[r²SCAN] Cs8S2TeSe (C2/m, #12): average distance between Se and its 8 nearest neighbours = 3.652 Å, average distance between Te and its 8 nearest neighbours = 3.793 Å